Simulation summary

a-SiO2 with 4.1 F atoms/nm², etch step (*O)SiF3 + HF(g) + NH3(g) → *OH + NH3(g) + SiF4(g) (HF breaking the last Si-O back bond, with NH3 as the proton's relay; once the site has reacted with 1 HF), Si site with initial Si-F bond lengths of 1.56, 1.57 and 1.57 Å and Si-O of 1.61 Å, cleavage of the 1.61 Å bond, 1.45 nm² surface cell / r2SCAN+rVV10 (remark: one patch of a glass that a learned potential made; one site of one small amorphous model; the saddle covers only a later part of the step; the surface is metastable, as it has a lower form) / Si-F distance at the transition state (a bond that the reaction forms): 1.59 Å / N-H distance at the transition state (a bond that the reaction forms): 1.02 Å / O-H distance at the transition state (a bond that the reaction forms): 1.37 Å / F-H distance at the transition state (a bond that the reaction breaks): 2.45 Å / N-H distance at the transition state (a bond that the reaction breaks): 1.16 Å / Si-O distance at the transition state (a bond that the reaction breaks): 2.37 Å
amorphous In-Ga-O with In:Ga = 2:1, Ga atom (bonded to 4 O; to 5 O without the defect; 3.17 Å from the defect) at an O vacancy (charge +2; the missing O was bonded to 3 In and 1 Ga; nearest metals Ga at 2.1 Å, In at 2.4 Å, In at 2.6 Å, Ga at 3.2 Å and In at 3.3 Å) / r²SCAN (remark: such values missed their lab check; a learned potential made the glass) / quadrupole coupling C_Q of ⁷¹Ga: 30.5 MHz / field-gradient asymmetry η: 0.27
gaseous SiF4(NH3), name: amminetetrafluorosilicon / ωB97M-V without VV10//ωB97X-D3(BJ) (remark: not checked against measurements) / mean static electronic polarizability: 5.26 Å³
O vacancy near the amorphous SiO2/amorphous InGaZnO4 interface, d = 1.2 Å from interface 2 into a-InGaZnO4, local coordination 3 × In / TASK (remark: one site in one model; a metastable level in HSE06; the glass itself may hold the carrier; not converged with the cell's size; an unsure charge correction; the same calculation in HSE06 missed its lab check) / transition level above valence band of amorphous InGaZnO4 (-1/-2): 1.77 eV
4H-SiC, Li_C, at the 2a Wyckoff position with 4 Si nearest neighbours, average distance 1.89 Å / DD-RSH-CAM (remark: a charge may not be stable) / transition level above valence band (+3/+2): 1.47 eV / transition level below conduction band (+3/+2): 1.87 eV / transition level above valence band (+2/+1): 1.59 eV / transition level below conduction band (+2/+1): 1.75 eV / transition level above valence band (+1/0): 2.17 eV / transition level below conduction band (+1/0): 1.16 eV
gas-phase reaction P(SMe)3 → P(SMe)2 + SMe / a collision-limit estimate on PBE0-D3(BJ) (remark: not checked against measurements) / log10 of an upper bound on the high-pressure rate constant in s⁻¹ (200 °C): -8.7 / log10 of an upper bound on the high-pressure rate constant in s⁻¹ (300 °C): -3.9 / log10 of an upper bound on the high-pressure rate constant in s⁻¹ (400 °C): -0.5
reaction Ir(CH2CHCCH2)(Cp)* → Ir(Cp)* + CH2CHCCH2* on Ir(111) / optB88-vdW//rev-vdW-DF2 (remark: this method puts whole depositions too far uphill) / reaction energy (each species adsorbed separately): -0.28 eV
Ne–Pt pair (neutral atoms, isolated), b = 0 trajectory on the lowest electronic state found, as a function of relative translational energy / scalar-relativistic MP2 (remark: not checked against measurements; lacks spin-orbit coupling, which matters here) / distance of closest approach (at 1 eV): 1.916 Å / distance of closest approach (at 3 eV): 1.669 Å / distance of closest approach (at 10 eV): 1.432 Å / distance of closest approach (at 30 eV): 1.215 Å / distance of closest approach (at 100 eV): 0.967 Å
otherwise H-passivated (111) surface of Si, band of the bend of SiH bonded to three Si (4 modes per cell) at the reacting site before the step SiH2Cl2(g) → SiHCl2* + H* (at two neighbouring top atoms (bare Si and bare Si)), computational cell 1.2 nm² in area / GGA-PBEsol / harmonic wavenumber (intensity-weighted mean): 590 cm-1
wurtzite AlN with Be on 12.5% of the cation sites and Zr on 12.5% of the cation sites, stress-free, one quasi-random Al36Be6Zr6N48 cell, single domain / r2SCAN+rVV10 (remark: this method missed its lab check; linear only in small strains; functionals disagree widely) / piezoelectric constant d33: 6.0 pm/V / piezoelectric constant d33,f of a clamped film (along c): 3.02 pm/V
α-Al2O3 (space group R-3c), Ge on Al's site next to interstitial H, charge -1, spin 1/2, about C3 symmetry, nucleus: O with 3 Al at 1.83 to 1.91 Å and 1 Ge at 1.95 Å, 1.95 Å from the atom with the most spin, mean of 3 alike / PBEsol on HSE06 geometries / isotropic ¹⁷O hyperfine coupling a: -49.8 MHz / axial ¹⁷O hyperfine coupling b (A∥ = a + 2b): -10.4 MHz / quadrupole coupling eQVzz/h of ¹⁷O: 2.38 MHz / net spin on the atom (in its Voronoi cell): 0.065 electrons
organosilicate glass (SiCOH) with two methyl groups to three Si (modelled as Si27C18O45H54), reaction Si-O + H2S → Si-SH + H-O of one molecule with one Si-O bond, at one 1.64 Å bond picked for a low product, with the attacked Si bonded to 3 O and 1 C, and the leaving O to 2 Si at an angle of 134° to the bond / PBE0-D3(BJ) on r2SCAN+rVV10 geometries (remark: barely checked against measurements; the glass is a bond-switching model; probably about 0.2 eV too low, to judge by coupled cluster on molecules) / activation barrier (from the molecule's lowest state beside the bond): 2.02 eV
substrate-free 1L h-BN with one adsorbed Li atom / dielectric-dependent range-separated hybrid r2SCAN (remark: the conduction band edge is a weakly bound state; such values missed their lab check) / transition level below conduction band (+1/0): 3.28 eV
bixbyite In2O3 (space group No. 206), Cu_In, charge 0, spin 1, on the In site with 6 O at a mean 2.18 Å, about S6 symmetry, nucleus: Cu with 6 O at 2.05 to 2.06 Å, part of the defect and with the most spin / r2SCAN on HSE06 geometries / net spin on the atom (in its Voronoi cell): 0.964 electrons
e + NbO2 → O + NbO+ + 2e (dissociative ionization, gas phase) / ωB97M-V//ωB97X-D3(BJ) (remark: not checked against measurements; unsure, as CCSD(T) disagrees) / thermochemical threshold energy at 0 K: 13.35 eV
oxygen interstitial (O_i) in a-In-Ga-Zn-O with In:Ga:Zn = 2:3:1 / DD-PBE0 (remark: a learned potential made the glass; not checked against measurements, and a related check on crystals missed) / standard deviation over sites of the transition level (0/-2): 0.24 eV / standard deviation over sites of the transition level above valence band (0/-2): 0.25 eV